First-principles data

Formula; Symmetry; Case; Method; Remark; Result
BaSrAlTaO6; F-43m; -; vdW-DF-C09; -; B0 178 GPa
Cu4SiGeTe6; Cm; -; PET-OMat-S (machine-learned potential); -; formation enthalpy -0.09 eV per atom
monoclinic PbSi3C3Sn; Pm, monoclinic; ε_biax = -2% in the (001) plane; LDA; -; "D(E) averaged from about 0.2 eV below to about 0.2 eV above EF 0.264 states/eV per atom; ΔE vs. the undeformed cell 8.992 meV/atom; half-trace of the in-plane stress tensor (compression negative) -5.044 GPa"
tetragonal ordered YAl0.5Ga0.5O2S; I4mm, tetragonal; -; r²SCAN+rVV10; -; formation enthalpy -2.89 eV per atom
Ca3CdO4; Cmmm; -; MACE-MPA-0 (machine-learned potential); -; volume 14.0 Å³ per atom
cubic Sc3CuO; Pm-3m, cubic; -; LDA; -; D(E) averaged from about 0.2 eV below to about 0.2 eV above EF 0.972 states/eV per atom
V2CuSi; P4/mmm; -; HISS; -; lowest optical phonon frequency at Γ (imaginary shown as negative) 193.5 1/cm
monoclinic PdCu; C2/m, monoclinic; same cell size and shape as PdAu; r²SCAN; -; lowest optical phonon frequency at Γ (imaginary shown as negative) 64.87 1/cm
rhombohedral HfInSeS; R3m, rhombohedral; -; r²SCAN; -; "in-plane ρλ product 15.03 10⁻¹⁶ Ω m²; ρλ figure of merit for c-axis transport 122.0 10⁻¹⁶ Ω m²"
monoclinic Fe3Ni2; C2/m, monoclinic; -; HSE; -; formation enthalpy -0.12 eV per atom
trigonal Li3YSc2S3Te3; P31m, trigonal; (10-10)-plane biaxial strain: +1.6%, cell clamped out of plane; r²SCAN; -; "ΔE vs. the undeformed cell 3.892 meV/atom; half-trace of the in-plane stress tensor (compression negative) 1.520 GPa"
tetragonal silica; I-42d, tetragonal; +3% strain applied along the [110] axis; r²SCAN; -; average transverse strain 0.036 %
trigonal ScGaWO6; P-31c, trigonal; -; vdW-DF3-opt1; -; direction-averaged hole mass mh (harmonic mean) 1.073 m₀
Na2AgInSe2; P-6m2; on the lattice of Na2AgAuSe2; r²SCAN; -; "⟨dNN⟩ 2.769 angstrom; mean bond length between the In site and its 3 nearest neighbours 2.571 angstrom"
tetragonal Sr3Sc2Cu2O5Se2; I4/mmm, tetragonal; -; r²SCAN; -; formation enthalpy -2.64 eV per atom
monoclinic Sr2Ag3In; Cm, monoclinic; under 2 GPa; PET-MAD-S 1.6 (machine-learned potential); -; volume 25.4 Å³ per atom
cubic MgScPtCu; F-43m, cubic; -; GGA-PBEsol; -; "lowest optical phonon frequency at Γ (imaginary shown as negative) 92.95 1/cm; λe-ph 0.402; average distance an electron travels between collisions at 300 K 6.753 nm"
tetragonal ordered In0.25Ga0.75Y; P4/mmm, tetragonal; -; MS2; doubtful: it includes the strain energy of another functional's geometry; formation enthalpy -0.62 eV per atom
monoclinic SbP5; Cm, monoclinic; -; rev-vdW-DF2; -; B0 32 GPa
MoSi2C3; I-4m2; -; PBEsol+DMFT; -; "largest persistent d-electron local moment in the paramagnet 0.398 μB; maximum short-time (τ = 0) d-shell moment 1.804 μB; quasiparticle mass enhancement 1/Z 1.298"
orthorhombic Ti3V; Cmcm, orthorhombic; -; GGA-PBEsol; doubtful; bulk resistivity at room temperature 138.2 μΩ cm
tetragonal LaZn3Si; I4mm, tetragonal; -; HSE; -; D(E) averaged from about 0.2 eV below to about 0.2 eV above EF 0.184 states/eV per atom
trigonal KCdBiCl6; P312, trigonal; -; EV93; -; electron effective mass m* 1.35 m₀
tetragonal Y2PtNi; P4/mmm, tetragonal; -; HSE; -; "elastic stiffness constant C33 163.5 GPa; elastic stiffness constant C44 32.68 GPa; Poisson's ratio (Voigt–Reuss–Hill average) 0.323; longitudinal sound velocity vl (polycrystalline) 4.133 km/s; S-wave velocity of the polycrystalline material 2.112 km/s; Debye temperature ΘD from the average sound velocity 258.3 K"